Calculated properties

formula; case; functional; remark; electron affinity [eV]
tin selenide; nanosheet; HSE06@PBE; -; 3.31
Bi2Sb4Te9; nanosheet, in-plane strain: -1%, biaxial; DFT-PBE; -; 4.27
GaInS2; nanosheet, in-plane strain: -1.5%, biaxial; PW91; doubtful; 4.18
arsenic triselenide; nanosheet, -2.4% uniaxial strain along the shortest lattice vector; DFT-PBEsol; -; 4.16
tin monoxide; nanosheet, in the PbO lattice; HSE06@PBE; -; 2.58
S9SeSn5; nanosheet, in-plane strain: +2%, biaxial; DFT-PBE; doubtful; 5.14
PtO2; sheet, -0.8% biaxial strain in its plane; DFT-PBEsol; -; 5.18
BiSbSe3; sheet, +0.75% biaxial strain in its plane; PBE0@PBE; doubtful; 4.66